formula & symmetry & method & net magnetization [Bohr magnetons per atom] \\
\hline
RbBa3SrFe4TaO13 & P63mc & DFT (r2SCAN) & 0.00 \\